Relaxed structures from a DFT study of a Ge vacancy near the interface of SiO2 on Si0.75Ge0.25(110) strained to Si

They can include metastable forms and reference structures, such as a clean host or a free molecule. Learned potentials proposed many of the starting structures, and made any amorphous part.

A periodic cell (Ge23H6O73Si128, charge -4), relaxed in HSE06:
230
Lattice="10.8886 0 0 0 11.5491 0 -0.1192 0.8476 31.2664" pbc="T T T"
Si 1.512 4.102 0.602
Si 1.506 0.328 0.697
Si 7.947 2.182 0.698
Si 2.868 6.047 0.728
Si 7.993 6.09 0.668
Si 1.469 7.909 0.716
Si 2.908 2.213 0.838
Si 2.74 9.888 0.783
Si 6.635 0.237 0.906
Si 6.698 4.155 0.896
Si 6.718 8.036 0.892
Si 8.068 9.947 0.859
Si 9.504 2.214 2.513
Si 0.024 4.136 2.506
Si 9.49 6.031 2.507
Si 0.006 0.311 2.561
Ge 0.018 7.953 2.626
Si 9.541 9.932 2.665
Si 5.357 0.259 2.835
Si 4.056 2.194 2.846
Si 4.032 6.054 2.759
Ge 5.407 7.999 2.849
Si 4 9.913 2.765
Ge 5.421 4.137 2.877
Si 8.171 2.205 4.525
Si 1.241 0.279 4.599
Si 1.279 4.175 4.554
Si 8.24 6.052 4.568
Si 6.796 0.299 4.67
Ge 2.617 2.214 4.708
Si 6.878 4.15 4.726
Si 2.676 6.054 4.655
Si 1.297 7.947 4.679
Si 6.838 7.936 4.732
Ge 2.65 9.906 4.705
Ge 8.192 9.905 4.659
Ge 9.48 2.191 6.545
Si 10.846 0.247 6.56
Si 5.465 0.261 6.613
Ge -0.025 4.195 6.567
Si 5.511 4.169 6.638
Si 4.095 6.049 6.558
Si 9.432 6.1 6.605
Si 5.467 7.964 6.65
Si 10.859 7.953 6.616
Si 4.102 9.887 6.628
Si 9.524 9.877 6.64
Ge 4.1 2.233 6.655
Ge 1.355 0.272 8.518
Si 6.833 0.268 8.521
Si 8.126 2.224 8.533
Si 6.874 4.211 8.54
Ge 2.683 6.057 8.501
Si 2.709 9.843 8.534
Si 2.666 2.263 8.566
Si 1.264 4.132 8.608
Si 6.841 7.91 8.569
Si 1.27 7.988 8.591
Si 8.151 9.87 8.556
Ge 8.439 6.069 8.84
Si 9.582 2.294 10.396
Si 10.626 4.45 10.413
Si 4.09 6.088 10.432
Si 10.668 7.653 10.427
Si 9.612 9.784 10.413
Ge 5.396 11.814 10.447
Si 10.795 11.814 10.443
Si 4.021 2.221 10.468
Ge 5.449 4.131 10.467
Si 5.461 7.98 10.488
Si 4.049 9.842 10.475
Ge 8.398 6.053 11.936
Si 1.251 4.111 12.226
Si 8.127 2.23 12.261
Ge 2.633 6.068 12.323
Si 1.242 8.021 12.284
Ge 8.156 9.861 12.328
Si 1.355 11.805 12.315
Si 2.649 2.218 12.369
Si 6.867 4.202 12.392
Si 6.825 7.88 12.415
Si 2.68 9.872 12.396
Si 6.816 11.838 12.375
Si 9.48 6.066 14.128
Ge 9.534 2.235 14.188
Si 0.011 4.187 14.222
Si 4.068 2.177 14.253
Si 5.44 4.075 14.259
Ge 4.106 6.07 14.279
Si -0.036 7.952 14.273
Si 5.446 8.033 14.333
Si 9.488 9.847 14.322
Si 4.044 9.913 14.342
Ge 0.008 11.776 14.3
Si 5.426 11.825 14.279
Si 1.457 4.102 16.089
Ge 8.1 6.061 16.093
Si 2.78 2.168 16.204
Ge 8.209 2.198 16.213
Si 6.751 4.101 16.197
Si 2.736 6.034 16.222
Si 8.084 9.902 16.218
Si 6.765 11.825 16.214
Ge 1.302 7.97 16.287
Si 6.692 8.013 16.344
Si 2.712 9.922 16.327
Si 1.356 11.848 16.287
Si 0.195 4.198 18.003
Si 9.512 5.933 17.975
Si 4.126 2.183 18.145
Si 9.674 2.328 18.117
Si 9.411 9.978 18.123
Si 5.467 4.104 18.157
Si 4.043 5.973 18.155
Si 10.659 7.972 18.183
Si -0.027 11.819 18.204
Si 5.453 11.791 18.16
Si 5.282 7.943 18.316
Si 3.99 9.976 18.329
H 3.234 2.185 19.346
O 8.622 5.495 19.318
O 8.675 2.745 19.381
O 6.403 4.087 19.539
O 1.029 4.347 19.455
O 8.542 10.127 19.544
O 6.404 11.716 19.527
O 3.155 5.925 19.557
O 0.842 11.607 19.608
O 3.125 10.288 19.736
O 6.074 7.681 19.786
Si 7.979 4.12 19.867
Si 1.912 5.336 20.374
Si 0.281 7.925 20.448
Si 7.422 10.861 20.421
Si 1.759 10.654 20.527
O 1.047 6.571 20.958
O 1.063 9.261 20.957
H 9.874 7.938 21.161
Si 6.112 8.2 21.294
O 6.676 9.712 21.3
O 8.24 4.136 21.453
O 8.06 11.895 21.505
O 2.452 4.516 21.666
O 1.932 11.448 21.937
O 4.645 8.241 22.009
O 6.975 7.224 22.296
O 3.041 2.102 22.584
O 4.911 3.961 22.558
Si 3.311 3.688 22.712
Si 8.692 4.593 22.898
Si 7.672 0.823 22.986
O 6.575 2 23.011
O 9.168 6.146 23.004
Si 2.037 0.964 23.131
O 9.92 3.703 23.436
Si 8.096 7.269 23.474
O 0.66 1.667 23.633
Si 6.053 3.412 23.574
Si 4.463 8.347 23.604
O 8.426 8.859 23.657
O 8.989 1.268 23.788
O 7.334 4.377 23.784
O 6.997 11.152 23.773
O 3.24 9.308 23.988
Si 10.17 2.285 24.174
O 4.096 6.884 24.217
O 2.913 4.055 24.255
O 5.837 8.905 24.271
Si 7.239 9.707 24.401
O 2.648 11.786 24.455
H 0.442 9.147 24.782
O 0.814 10.024 24.865
O 5.321 3.282 25.025
O 7.839 6.849 25.043
Si 2.407 10.274 24.979
Si 3.874 3.802 25.54
Si 3.589 6.709 25.747
O 10.093 2.548 25.78
O 1.988 6.967 25.864
O 7.628 9.939 25.951
O 10.284 7.155 26.151
O 9.06 4.889 26.348
O 3.983 5.238 26.288
Si 8.8 6.483 26.299
O 3.253 2.69 26.513
O 2.915 10.05 26.505
H 6.676 12.252 26.473
O 4.353 7.842 26.588
Si 9.463 3.451 26.973
Si 0.799 7.054 26.96
Si 6.806 10.89 26.989
O 5.358 10.243 27.182
Si 4.098 9.274 27.298
O 8.111 7.051 27.636
O 8.146 2.812 27.668
O 1.399 1.327 27.834
O 0.882 5.791 27.927
O 1.01 8.335 27.898
Si 2.673 2.304 27.964
O 10.508 3.612 28.196
O 7.531 10.902 28.422
O 9.903 12.046 28.6
O 2.199 3.668 28.69
O 9.713 9.456 28.75
O 3.784 1.528 28.841
Si 0.812 4.481 28.851
O 7.394 4.97 28.911
O 3.884 8.899 28.852
Si 7.466 3.378 29.04
Si 7.415 6.566 29.016
Si 0.577 12.139 29.016
O 5.941 2.876 29.108
O 5.901 7.143 29.081
Si 0.386 9.204 29.099
O 1.149 10.63 29.133
Si 8.958 10.836 29.136
Si 4.772 7.996 29.885
Si 4.813 2.099 29.96
O 8.316 2.949 30.348
O 8.302 7.004 30.296
O 0.71 1.335 30.435
O 0.581 4.856 30.393
O 0.524 8.534 30.546
O 3.768 7.007 30.668
O 8.831 10.923 30.723
O 5.536 0.944 30.813
O 3.972 3.069 30.927
O 5.547 8.996 30.872
H 3.547 10.759 30.892
H 5.622 5.032 31.026

A periodic cell (Ge47H12O146Si256, charge +2), relaxed in HSE06:
461
Lattice="10.8886 11.5491 0 -10.8886 11.5491 0 -0.1192 0.8476 31.2664" pbc="T T T"
Si 1.508 15.645 0.547
Si 1.517 4.096 0.553
Si -2.92 6.085 0.638
Si -9.384 11.875 0.639
Si 1.503 11.87 0.639
Si -2.924 17.633 0.648
Si 2.869 6.04 0.683
Si 1.473 7.903 0.663
Si -8.162 9.882 0.724
Si 2.734 9.882 0.726
Si -2.948 13.711 0.653
Si 7.938 13.72 0.652
Si 2.858 17.59 0.677
Si 1.463 19.454 0.659
Si -4.18 8.037 0.848
Si -2.822 9.939 0.807
Si 8.067 9.949 0.808
Si -7.98 13.756 0.791
Si 2.901 13.756 0.787
Si 6.688 15.691 0.848
Si 6.715 8.041 0.853
Si -4.257 11.771 0.867
Si 6.63 11.779 0.868
Si -4.194 15.686 0.856
Si 0.009 0.315 2.519
Si -1.388 2.21 2.47
Si 0.023 4.127 2.461
Si -1.392 6.027 2.471
Si 0.009 11.848 2.519
Si -1.387 13.748 2.472
Si 0.013 15.673 2.456
Si -1.394 17.577 2.49
Ge 0.019 7.953 2.579
Si -1.347 9.925 2.618
Ge 0.009 19.507 2.576
Si -1.348 21.486 2.621
Si 4.033 6.049 2.721
Si -6.901 9.905 2.707
Si 3.995 9.907 2.712
Si 4.026 17.598 2.711
Ge -5.497 7.996 2.801
Ge 5.398 7.996 2.807
Si -5.543 11.795 2.795
Si 5.344 11.802 2.795
Si -6.831 13.732 2.803
Si 4.05 13.736 2.798
Ge -5.478 15.678 2.827
Ge 5.405 15.678 2.82
Si 1.288 4.167 4.493
Si -2.687 6.047 4.496
Si -2.735 13.733 4.468
Si 8.159 13.75 4.467
Si 1.287 15.714 4.475
Si -2.698 17.595 4.524
Si 2.674 6.05 4.608
Si 1.303 7.943 4.62
Ge -8.249 9.905 4.645
Ge -2.703 9.903 4.599
Ge 8.179 9.92 4.601
Si -9.645 11.828 4.552
Si -4.112 11.829 4.626
Si 1.244 11.812 4.551
Si 6.775 11.854 4.626
Ge 2.605 13.75 4.646
Si 2.667 17.599 4.6
Si 1.299 19.493 4.606
Si -4.064 7.946 4.674
Si 6.832 7.952 4.684
Ge 2.66 9.891 4.657
Ge -8.264 13.763 4.658
Si -4.022 15.676 4.677
Si 6.858 15.684 4.666
Si -0.041 0.251 6.507
Ge -1.427 2.173 6.478
Ge -0.022 4.154 6.492
Si 4.084 6.046 6.515
Si -1.394 6.091 6.462
Si -0.039 11.784 6.507
Ge -1.426 13.707 6.473
Ge -0.025 15.689 6.472
Si -1.37 17.637 6.506
Si 4.088 17.595 6.49
Si -0.033 19.54 6.538
Si -5.453 7.974 6.572
Si -0.028 7.978 6.551
Si 5.462 7.951 6.588
Si -6.826 9.882 6.575
Si -1.38 9.884 6.578
Si 4.102 9.896 6.589
Si -5.442 11.795 6.569
Si 5.445 11.821 6.57
Ge -6.795 13.762 6.613
Ge 4.051 13.778 6.599
Si -5.392 15.72 6.572
Si 5.471 15.696 6.558
Si -1.38 21.448 6.575
Ge -2.765 6.064 8.418
Si 1.326 4.106 8.479
Ge 2.707 6.053 8.472
Si -4.142 8.005 8.523
Si 1.329 8.002 8.476
Si -8.174 9.864 8.523
Si -2.743 9.892 8.494
Si 2.735 9.874 8.504
Si 8.139 9.921 8.485
Ge -9.552 11.81 8.467
Si -4.109 11.795 8.49
Ge 1.337 11.822 8.467
Si 6.778 11.834 8.49
Si -2.768 13.713 8.455
Si 8.125 13.743 8.465
Si -8.193 13.771 8.533
Si -4.095 15.63 8.546
Si 1.301 15.705 8.464
Si 6.774 15.654 8.492
Ge -2.751 17.604 8.472
Ge 2.735 17.602 8.464
Si 1.305 19.504 8.466
Si 6.772 8.021 8.577
Si 2.672 13.783 8.554
Si -1.408 2.173 10.389
Si -0.017 4.077 10.405
Ge -1.347 6.064 10.393
Si 4.061 6.088 10.429
Si 0.014 8.03 10.428
Si -1.384 9.915 10.409
Ge -5.492 11.807 10.442
Si -0.031 11.837 10.433
Ge 5.394 11.821 10.442
Si -1.434 13.761 10.386
Si -0.037 15.653 10.391
Si 4.082 17.638 10.425
Si 0.003 19.567 10.423
Si -1.415 21.424 10.411
Si -0.031 23.349 10.434
Si -5.453 7.985 10.477
Si 5.406 7.991 10.481
Si -6.861 9.846 10.469
Si 4.02 9.875 10.472
Si -6.897 13.733 10.467
Si 4 13.767 10.464
Ge -5.504 15.666 10.459
Ge 5.42 15.676 10.456
Si 1.307 4.099 12.346
Ge 2.661 6.068 12.347
Si -2.759 13.719 12.324
Si 8.133 13.747 12.316
Si 1.288 15.695 12.337
Ge -2.751 6.055 12.381
Si -4.145 7.99 12.433
Si 1.296 8.027 12.402
Si 6.748 8.017 12.404
Si -8.203 9.892 12.394
Ge -2.725 9.896 12.385
Si 2.697 9.904 12.415
Ge 8.155 9.925 12.396
Si -9.557 11.796 12.355
Si -4.126 11.818 12.398
Si 1.332 11.813 12.354
Si 6.761 11.856 12.398
Si -8.225 13.733 12.39
Si 2.652 13.746 12.37
Si -4.1 15.618 12.373
Si 6.783 15.647 12.409
Ge -2.77 17.6 12.421
Ge 2.693 17.616 12.351
Si 1.28 19.531 12.401
Ge -1.371 2.222 14.247
Ge -1.37 13.753 14.25
Si 0.007 4.157 14.293
Si -1.361 6.066 14.305
Ge 4.09 6.069 14.319
Si -5.487 11.816 14.31
Ge 0.017 11.772 14.348
Si 5.402 11.838 14.31
Si -6.83 13.721 14.278
Si 4.037 13.738 14.285
Si -5.463 15.636 14.315
Si 5.425 15.62 14.321
Si 0.02 15.679 14.297
Si -1.291 17.612 14.275
Ge 4.108 17.617 14.336
Ge 0.015 23.337 14.347
Si -5.46 8.038 14.391
Si -0.029 7.979 14.352
Si 5.426 8.026 14.388
Si -6.877 9.903 14.378
Si -1.407 9.859 14.375
Si 4.031 9.925 14.372
Si -0.018 19.553 14.361
Si -1.408 21.424 14.379
Si 1.461 4.102 16.143
Si 1.474 15.646 16.147
Ge -2.828 17.607 16.131
Ge -2.817 6.058 16.19
Si -4.145 11.815 16.239
Si 6.743 11.838 16.24
Si -8.1 13.729 16.242
Si -4.144 15.632 16.24
Si 2.728 6.038 16.263
Si -2.815 9.905 16.256
Si 8.066 9.921 16.253
Si 1.365 11.846 16.326
Si -9.524 11.856 16.324
Ge -2.695 13.731 16.262
Si 2.785 13.715 16.253
Ge 8.198 13.747 16.265
Si 6.737 15.64 16.255
Si 2.732 17.587 16.264
Si -4.205 8.02 16.392
Ge 1.302 7.973 16.36
Si 6.69 8.026 16.379
Si -8.179 9.928 16.372
Si 2.717 9.917 16.366
Ge 1.309 19.523 16.372
Si -1.371 5.941 18.043
Si -1.36 17.487 17.997
Si 0.194 4.202 18.062
Si 0.193 15.739 18.054
Si -1.217 2.334 18.17
Si 4.042 5.983 18.198
Si -0.231 7.976 18.247
Si -1.48 9.974 18.164
Si -5.437 11.792 18.203
Si -0.027 11.809 18.249
Si 5.452 11.798 18.205
Si -6.766 13.728 18.19
Si 4.118 13.73 18.203
Si -1.217 13.872 18.168
Si -5.441 15.653 18.215
Si 5.447 15.654 18.226
Si 4.037 17.532 18.206
Si -0.247 19.531 18.236
Si -1.482 21.538 18.159
Si -0.027 23.373 18.246
Si -5.61 7.945 18.374
Si 5.286 7.943 18.373
Si -6.892 9.976 18.38
Si 4.003 9.977 18.373
O -2.286 5.499 19.34
O -2.327 17.046 19.254
H -7.695 13.733 19.356
H 3.183 13.719 19.365
O -2.248 14.304 19.374
O 8.64 14.304 19.378
O 1.049 4.344 19.473
O 8.539 10.137 19.55
O -4.447 11.731 19.512
O 6.44 11.736 19.514
O 1.037 15.893 19.47
O 3.117 5.96 19.551
O -2.356 10.121 19.551
O -10.032 11.594 19.608
O 0.863 11.59 19.61
O -4.499 15.635 19.568
O 6.397 15.649 19.574
O 3.101 17.516 19.551
O -7.77 10.288 19.745
O 3.126 10.284 19.74
O -4.804 7.68 19.799
O 6.092 7.682 19.798
Si -2.917 4.127 19.93
Si -2.921 15.683 19.904
Si 1.918 5.334 20.425
Si 1.906 16.883 20.424
Si 0.286 7.929 20.527
Si -3.462 10.868 20.457
Si 7.429 10.878 20.458
Si 0.269 19.474 20.52
Si -9.123 10.658 20.573
Si 1.776 10.659 20.574
O 1.029 6.557 20.984
O 1.083 9.261 20.977
O 1.007 18.101 20.98
O 1.069 20.807 20.962
H -1.033 7.958 21.183
H -1.051 19.506 21.172
Si -4.778 8.199 21.33
Si 6.12 8.201 21.33
O -4.241 9.722 21.282
O 6.657 9.724 21.28
O -2.611 4.135 21.485
O -2.808 11.903 21.504
O 8.076 11.914 21.508
O -2.585 15.74 21.45
O 2.495 4.512 21.67
O 2.489 16.063 21.668
O -8.946 11.463 21.946
O 1.959 11.471 21.942
O -6.255 8.229 22.003
O 4.645 8.231 22.005
O -3.894 7.229 22.293
O -3.88 18.783 22.292
O -7.817 13.65 22.571
O 3.079 13.658 22.575
O -5.946 15.514 22.558
O 4.94 15.527 22.568
Si -7.539 15.231 22.734
Si 3.348 15.24 22.737
Si -2.169 4.608 22.944
Si -2.16 16.169 22.928
O -1.707 6.166 23.008
Si -3.186 12.384 23.002
Si 7.695 12.391 23.007
O -4.266 13.574 22.996
O 6.606 13.572 23.007
O -1.693 17.724 23.023
Si -8.822 12.53 23.155
Si 2.075 12.534 23.155
O -0.94 15.261 23.435
O -0.938 3.719 23.458
Si -2.783 7.282 23.492
Si -2.777 18.837 23.499
O 0.693 1.689 23.631
Si -6.437 8.349 23.61
Si 4.46 8.35 23.612
O 0.7 13.242 23.629
Si -4.806 14.97 23.584
Si 6.075 14.973 23.596
O -2.467 8.874 23.66
O -2.459 20.428 23.669
O -3.535 4.393 23.806
O -3.878 11.165 23.767
O 7.01 11.165 23.767
O -1.854 12.814 23.776
O 9.024 12.824 23.782
O -3.532 15.949 23.777
O -7.667 9.304 23.977
O 3.232 9.308 23.979
Si -0.688 2.292 24.183
O 4.112 6.883 24.217
O -5.056 8.92 24.245
O 5.841 8.917 24.25
Si -0.685 13.841 24.172
O 4.107 18.431 24.217
O 2.941 4.048 24.264
O 2.931 15.607 24.265
Si -3.656 9.72 24.407
Si 7.238 9.724 24.413
O -8.215 11.787 24.46
O 2.68 11.789 24.46
O 0.808 10.067 24.837
O 0.8 21.615 24.838
H 0.395 9.205 24.866
H 0.389 20.752 24.857
Si -8.494 10.275 24.974
Si 2.402 10.277 24.975
O -5.537 14.83 25.03
O 5.336 14.829 25.037
O -3.043 6.857 25.053
O -3.049 18.41 25.057
Si -6.982 15.354 25.551
Si 3.893 15.358 25.554
O -0.769 2.541 25.789
Si 3.614 6.706 25.751
O -0.773 14.096 25.777
Si 3.609 18.259 25.751
O 2.012 6.961 25.868
O 2.008 18.519 25.869
O -3.291 9.947 25.962
O 7.602 9.956 25.967
O -0.588 7.157 26.145
O -0.591 18.705 26.143
O -1.815 4.889 26.344
O 4.014 5.239 26.298
Si -2.068 6.483 26.293
O -1.823 16.438 26.339
O 4.003 16.792 26.302
Si -2.071 18.032 26.295
O -8.002 10.032 26.503
O 2.893 10.031 26.504
H -4.223 12.273 26.487
H 6.651 12.278 26.482
O -7.611 14.244 26.524
O 3.26 14.248 26.523
O -6.511 7.849 26.586
O 4.378 7.845 26.589
Si 0.816 7.045 26.948
Si 0.813 18.598 26.947
Si -1.415 3.45 26.96
Si -4.111 10.906 26.992
Si 6.775 10.914 26.994
Si -1.419 14.999 26.953
O -5.563 10.274 27.204
O 5.331 10.268 27.21
Si -6.803 9.278 27.284
Si 4.089 9.274 27.287
O -2.748 7.042 27.644
O -2.742 14.363 27.648
O 8.147 14.363 27.65
O -2.741 18.589 27.653
O -9.486 12.866 27.82
O 1.396 12.865 27.823
O 0.894 5.786 27.927
O 1.017 8.325 27.899
O 0.894 17.337 27.925
O 1.006 19.877 27.9
Si -8.216 13.847 27.952
Si 2.664 13.848 27.954
O -0.389 3.603 28.205
O -0.392 15.154 28.197
O -3.385 10.9 28.435
O 7.502 10.923 28.436
O -1 12.04 28.576
O 9.892 12.052 28.578
O 2.194 3.646 28.717
O -1.19 9.443 28.739
O 2.187 15.194 28.723
O -1.199 21.005 28.736
Si 0.811 4.472 28.83
O -7.023 8.887 28.845
O 3.871 8.884 28.849
Si 0.806 16.023 28.827
O -7.12 13.064 28.852
O 3.764 13.066 28.85
O -3.489 4.965 28.958
Si -3.454 6.562 29.005
Si -10.325 12.137 28.984
Si 0.56 12.13 28.985
Si -3.41 14.916 29.015
Si 7.475 14.919 29.013
O -3.484 16.513 28.967
Si -3.446 18.109 29.014
O -4.962 7.147 29.1
Si 0.372 9.195 29.075
Si -1.943 10.828 29.101
Si 8.944 10.844 29.101
O -4.931 14.408 29.116
O 5.954 14.409 29.113
O -4.951 18.699 29.108
Si 0.362 20.751 29.073
O 1.13 10.624 29.159
O 1.126 22.177 29.159
Si -6.12 7.993 29.851
Si 4.775 7.993 29.857
Si -6.072 13.633 29.935
Si 4.812 13.637 29.933
O -2.57 6.998 30.306
O -2.56 14.473 30.337
O 8.324 14.478 30.336
O -2.563 18.543 30.319
O 0.569 4.853 30.386
O -10.204 12.889 30.417
O 0.678 12.879 30.419
O 0.557 16.404 30.382
O 0.498 8.521 30.537
O 0.483 20.077 30.536
O 3.791 6.989 30.667
O -2.044 10.919 30.707
O 8.844 10.931 30.708
O 3.781 18.541 30.662
O -5.371 12.47 30.81
O 5.515 12.476 30.811
O -5.378 8.998 30.875
O 5.512 9.001 30.883
H -7.323 10.748 30.864
H 3.573 10.751 30.867
O -6.883 14.609 30.939
O 3.999 14.613 30.936
H -5.302 16.576 31.02
H 5.587 16.58 31.006
